DFT results

Calculations on the (2 1 1) facet of NiCd4 intermetallic in Im-3m, no. 229 (treated as non-magnetic) with r2SCAN meta-GGA yield a surface energy of 0.96 J m⁻².
Calculations on the (2 1 0) facet of strontium rhodium oxide SrRh2O4 in Pnma, no. 62 with r2SCAN meta-GGA yield a surface energy of 1.82 J m⁻².
Calculations on the Tl7ReP8O16F16 (2 2 -1) surface in C2/m, no. 12 with r²SCAN+rVV10 (remark: perhaps lowered by a distortion) yield a surface energy of 0.22 J m⁻².
With r2SCAN meta-GGA, we obtain for the Al8B4C3 (10-11) surface in R-3c, no. 167 (remark: may be polar) a surface energy of 1.85 J m⁻².